Computed values

- H-covered Si(001)-2×1, with one C atom in the nearest like top site that isn't bonded to the site, reaction H* + H* → H2(g) (recombinative desorption) at the two atoms of one dimer (Si-H and Si-H), 2.36 nm² cell: HSE06-D3(BJ)//r2SCAN+rVV10 (remark: not checked against measurements) ΔE$_{rxn}$ (separated products) 2.16 eV, ΔE$_{rxn}$ (adsorbed products, before desorption) 2.10 eV, ΔE$_{des}$ of the gaseous product 0.05 eV
- the reaction SiCl3OC(CH3)(CHC(CH3)(O))* → acac* + SiCl3* on Si-terminated CoSi2(111), acac: acetylacetonate: optB88-vdW//rev-vdW-DF2 (remark: not checked against measurements; a lower, chelated state may have been missed) reaction energy with each species adsorbed separately -0.40 eV
- CH$_2$NCH* → CH$_2$N* + CH* on Al-terminated θ-CuAl$_2$(001): optB88-vdW//rev-vdW-DF2 (remark: not checked against measurements) reaction energy with each species adsorbed separately -0.93 eV
- clean tungsten (110) surface, reaction MoOCl4 → MoOCl3* + Cl* at a full inhibitor layer of butylphosphonic acid (bound by BuPO3H2 → PC4H10O3* + ½ H2; 5.4 per nm²), less one molecule per cell,, 1.48 nm² cell: rev-vdW-DF2//r2SCAN+rVV10 (remark: not checked against measurements; a product has no bond to the surface, and might desorb; the inhibitors move aside, over an unknown barrier; the reference layer relaxed to a lower form) energy change of reaction from isolated reactants to adsorbed products -2.48 eV
- *COH → *CO + *H over Ni(111): optB88-vdW//rev-vdW-DF2 (remark: not checked against measurements) reaction energy with each species adsorbed separately -1.02 eV
- ruthenium (0001) surface with an ordered (2×2) oxygen adlayer in hcp hollows at 1/4 monolayer coverage, reaction aniline → NHPh* + H* (by N-H scission, with the H going to the surface's O), 1.01 nm² cell: r2SCAN+rVV10 (remark: not checked against measurements) energy change of reaction from isolated reactants to adsorbed products -1.05 eV
- Y$_2$Si$_2$O$_7$ in the amorphous state, reaction Si-O + H2O → Si-OH + H-O of one molecule with one Si-O bond, mean over 3 typical bonds: PBE0-D3(BJ) on r2SCAN+rVV10 geometries (remark: the same calculation in r2SCAN+rVV10 missed its lab check on reaction energies; a learned potential made the glass; the search is unsure in glasses with a metal; many such bonds gave no path; at some sites the attacked bond doesn't fully break) reaction energy ΔE referenced to the isolated molecule and the bare glass, negative if favorable 0.73 eV
- *AlHCl → *AlH + *Cl over Mo(110): RPBE//rev-vdW-DF2 (remark: this method puts whole depositions too far uphill) reaction energy with each species adsorbed separately 0.25 eV
- cleavage of adsorbed CNH$_2$ into NH$_2$* and C* at the PtSi(011) surface terminated by Si atoms (Miller indices for b < a < c): rev-vdW-DF2 (remark: not checked against measurements; the surface itself rearranges) reaction energy with each species adsorbed separately 0.23 eV
- HCO(ads) → CO(ads) + H(ads) on Rh(111) with a preadsorbed CO density of 6.0 nm⁻², 1.01 nm² cell: rev-vdW-DF2 (remark: not checked against measurements) reaction energy with each species adsorbed separately -0.85 eV
- loss of one H atom from adsorbed SiHCl$_2$ to the Si/Ti-terminated Ti$_5$Si$_3$(0001) surface, leaving SiCl$_2$* and H*: optB88-vdW//rev-vdW-DF2 (remark: not checked against measurements; the program warned about an electronic state) reaction energy with each species adsorbed separately -0.98 eV
- reaction SiCl2OC(CH3)(CHC(CH3)(O))* → SiClOC(CH3)(CHC(CH3)(O))* + Cl* on Ni/Si-terminated NiSi(010) (axes b < a < c): r2SCAN+rVV10//rev-vdW-DF2 (remark: not checked against measurements) reaction energy with each species adsorbed separately -0.96 eV
- hydrogen atom transfer from adsorbed 1,3-cyclohexadiene to the Ir(211) surface to leave the adsorbed CH$_2$CHCHCHCHCH ring, chd: 1,3-cyclohexadiene: r2SCAN+rVV10//rev-vdW-DF2 (remark: not checked against measurements) reaction energy with each species adsorbed separately -0.62 eV
- amorphous HfO2 with 6.7 OH per nm², reaction OH* + PhCOOH → C7H5O2* + H2O (PhCOOH = benzoic acid), 1.19 nm² cell: ωB97M-V//r2SCAN+rVV10 (remark: not checked against measurements; one patch of a glass that a learned potential made; other bonds change too) net reaction energy with reactants and products at infinite separation 0.07 eV, gaseous product desorption energy 1.75 eV
- the reaction NbBr3* → NbBr2* + Br* on Si-terminated NbSi2(10-12): r2SCAN+rVV10//rev-vdW-DF2 (remark: this method puts whole depositions too far uphill; the surface itself rearranges) reaction energy with each species adsorbed separately -0.04 eV
- Si(001)-(2×1) with all other surface sites capped by H, reaction GaCl3(g) → GaCl2* + Cl* (dissociative adsorption) at the two atoms of one dimer (bare Si and bare Si), 2.36 nm² cell: RPBE//r2SCAN+rVV10 (remark: not checked against measurements) energy of reaction, from isolated reactants to product -2.00 eV
- H:Si(001)-2×1 with one P atom paired with the first atom in its dimer, reaction H* + H* → H2(g) (recombinative desorption) at neighbouring atoms of two dimers in one row (Si-H and Si-H), no H on P, 2.36 nm² cell: r2SCAN+rVV10 (remark: not checked against measurements) ΔE$_{rxn}$ (separated products) 2.33 eV, ΔE$_{rxn}$ (adsorbed products, before desorption) 2.29 eV, ΔE$_{des}$ of the gaseous product 0.04 eV
- bare TiN(100) surface, reaction [C5H7O2]* + Mo(MeCp)(CO)2(NO) → [C5H7O2]Mo(MeCp)(CO)(NO)* + CO (Mo(MeCp)(CO)2(NO) = dicarbonyl(methylcyclopentadienyl)(nitrosyl)molybdenum) at a full inhibitor layer of acetylacetone (enol) (bound by Hacac → C5H7O2* + ½ H2; 3.4 per nm²), less one molecule per cell,, 1.78 nm² cell: optB88-vdW//r2SCAN+rVV10 (remark: not checked against measurements; other bonds change too) energy change of reaction from isolated reactants to adsorbed products 0.85 eV, net reaction energy with reactants and products at infinite separation 1.03 eV
- the reaction CH3CC* → CH3C* + C* on Si-terminated Mo3Si(110): RPBE//rev-vdW-DF2 (remark: not checked against measurements) reaction energy with each species adsorbed separately 0.94 eV
- CH$_3$CH$_2$CH$_2$C* → CH$_3$CH$_2$CHC* + H* step on the Al-terminated γ-TiAl(110) slab: optB88-vdW//rev-vdW-DF2 (remark: not checked against measurements) reaction energy with each species adsorbed separately -0.05 eV
- amorphous Si$_3$N$_4$ with 4.3 NH$_2$ and 4.3 NH per 100 Å² of surface, reaction N-H* + AlCl3 → N-AlCl2* + HCl, 1.16 nm² cell: rev-vdW-DF2//r2SCAN+rVV10 (remark: not checked against measurements; its edge-sharing tetrahedra may be unusually reactive; one patch of a glass that a learned potential made; the adsorbed by-product has given its proton to another atom; the slab has a lower form) energy change of reaction from isolated reactants to adsorbed products -1.83 eV, gaseous product desorption energy 0.91 eV
- surface reaction CHCHCHCHCH_ads → CHCHCH_ads + C$_2$H$_2$_ads over Cu(111): r2SCAN+rVV10//rev-vdW-DF2 (remark: not checked against measurements) reaction energy with each species adsorbed separately 0.67 eV
- the reaction Ta(C2H5)F4* → Ta(C2H4)F4* + H* on Al-terminated Al3Ta(110): optB88-vdW//rev-vdW-DF2 (remark: this method puts whole depositions too far uphill) reaction energy with each species adsorbed separately 0.32 eV
- the reaction C2H5* + O* → C2H4* + OH* on Co(0001): rev-vdW-DF2 (remark: not checked against measurements) reaction energy with each species adsorbed separately -0.04 eV